Calculated properties

## cubic Pb2AlNbO6 (space group Fm-3m, cubic), +2.4% uniaxial strain along [110], other dimensions held
DFT-HSE06 results
theoretical lowest direct bandgap: 3.577 eV
harmonic mean of the directional hole effective masses: 0.422 m_0
E_strained − E_unstrained: 6.376 meV per atom
tension-positive uniaxial stress: 7.395 GPa

## monoclinic YAgSe2 (space group C2/m, monoclinic), +3% biaxial strain in the (100) plane
TPSSh results
theoretical lowest direct bandgap: 2.559 eV

## orthorhombic MgCd4Zn2Te7 (space group Imm2, orthorhombic), +2% uniaxial strain along [100]
DFT-HSE06 results
theoretical lowest direct bandgap: 1.758 eV

## rhombohedral Pb5SnZnTe7 (space group R3m, rhombohedral)
DFT-r2SCAN results
theoretical lowest direct bandgap: 0.770 eV

## orthorhombic Ga5N2P2As (space group Imm2, orthorhombic)
DFT-HSE06 results
theoretical lowest direct bandgap: 1.332 eV

## ScSbSe3 (space group P21/m), +0.8% biaxial strain in the (001) plane
LAK results
theoretical lowest direct bandgap: 1.183 eV

## orthorhombic Ga2In4AsSb5 (space group Pmm2, orthorhombic)
DFT-HSE06 results
theoretical lowest direct bandgap: 0.192 eV

## monoclinic AgZrPO5 (space group C2/c, monoclinic)
DFT-HSE06 results
theoretical lowest direct bandgap: 4.705 eV